Q: What does PBE+D3(BJ) give for the (111) face of B32 LiZn (14.2 Å film) (remark: doubtful: it includes the strain energy of another functional's geometry)?
A: The surface energy γ is 1.08 J/m².